First-principles data

When La3Ni3Ge2 (Cmcm) is calculated with r2SCAN, the La 5d orbital occupancy per atom is 2.2, the lanthanum 5d band centre (filled states only, Fermi level at zero) is -2.11 eV, the La 4f orbital occupancy per atom is 0.2, the lanthanum 4f band centre (filled states only, Fermi level at zero) is -1.44 eV, the Ni 3d orbital occupancy per atom is 8.9 and the nickel 3d band centre (filled states only, Fermi level at zero) is -1.68 eV.
When Ra2YbPuO6 (No. 225) is calculated with r2SCAN+U, the average QTAIM charge of Ra is 1.61 e, the average QTAIM charge of Yb is 2.13 e, the average QTAIM charge of Pu is 2.56 e and the average QTAIM charge of O is -1.32 e.
When TiVB3 (Cmcm) is calculated with r2SCAN, the unscreened plasma frequency is 3.22 eV, the rms Fermi velocity ⟨v_F²⟩^(1/2) is 4.81 ×10⁵ m/s, the product of electrical resistivity ρ and carrier mean free path λ is 24.5 ×10⁻¹⁶ Ω m², the min. plasma freq. is 3.05 eV, the largest principal value of ω_p is 3.41 eV and the ρλ product along the best axis is 21.1 ×10⁻¹⁶ Ω m².
When CaHf(BO3)2 (No. 148) is calculated with r2SCAN, the effective mass of holes in the a–b plane is 1.7 m_0 and the m_h* along c is 5.5 m_0.